{"formula": "Ti3Fe5RuSi3", "sg": "Imm2", "xc": "HSE06", "K0 [GPa]": 260}
{"formula": "In3Ga3S2Te4", "sg": "Cm", "case": "sheet, 3 layers", "xc": "revTPSS", "valence band maximum below the vacuum level [eV]": 5.2}